DFT results

crystal & symmetry & case & functional & calculated electronic band gap [eV] \\
\hline
Au2 Cs1 P1 & Cmcm & - & HSE12s & 1.62 \\
Au1 Ni1 Pt4 & P4/mmm & - & DFT-HSE06 & 0.00 \\
C1 Si5 Sn2 & Pm & - & DFT-HSE06 & 0.00 \\
Fe2 Mn2 Ni3 Pd1(110) slab & P4/mmm & 9.3 Å thick film & DFT-PBEsol & 0.00 \\
Al4 Co1 Cu1 Ru2 & P4mm & - & DFT-HSE06 & 0.00 \\
Br2 F3 Tl5 & C2/m & - & DFT-HSE06 & 2.90 \\
Cd3 Se2 Te1(010) slab & Imm2 & 13.2 Å thick film & HISS & 2.08 \\
Pt1 S1 Se3 Zr1 & Pm & two-dimensional (2D) nanosheet, 1L nanosheet & HSE06+D3 & 1.34 \\
Ge1 Ni1 Ti1 & - & slab cut parallel to the (110) plane, slab thickness of about 8 Å, indexed in the ordered cell, Ge atoms nearest the surface replaced with Si & HSE12s & 0.38 \\
fluorite-type PtSn$_{2}$(110) slab & Fm-3m & 4.6 Å thick film & DFT-PBEsol & 0.00 \\
As1 Ir4 Sb3 Te4 & P1 & - & DFT-HSE06 & 1.14 \\
Mg1 Sc2 Zn1(110) slab & P4/mmm & 4.7 Å thick film & DFT-PBEsol & 0.00 \\
Au1 Fe2 Rh1 & I4/mmm & - & PBEsol+DMFT & 0.00 \\
Cu1 Nb1 Pt1(11-20) slab & P-6m2 & 4.3 Å thick film & DFT-HSE06 & 0.00 \\
La6GeTe3S2 & C2/m & (010) surface, 19.3 Å film & DFT-HSE06 & 0.00 \\
La4 Se5 Sr1(001) slab & I4/mmm & 15.1 Å thick film & DFT-HSE06 & 0.00 \\
Al1 Y3(111) slab & Pm-3m & 10.9 Å thick film & HSE12s & 0.00 \\
dicobalt nitride & - & slab cut parallel to the (100) plane, roughly 8 Å in thickness, outermost Co sites occupied by Ir & DFT-PBEsol & 0.00 \\
RbKZrCl6 & I-4 & - & WC & 3.67 \\
Cs2As3 & Fmmm & - & DFT-r2SCAN & 0.69 \\
Ba1 Sr4 Zn1(101) slab & P4/mmm & 11.6 Å thick film & DFT-HSE06 & 0.00 \\
Al1 Ga2 N2 P1 & Imm2 & - & DFT-r2SCAN & 0.55 \\
Al1 Cu1 Ga1 Li1 Se4 & I-4 & - & SCAN+rVV10 & 1.24 \\
MgHgS2 & Pna21 & (010) surface, 4.1 Å film & HSE12s & 3.37 \\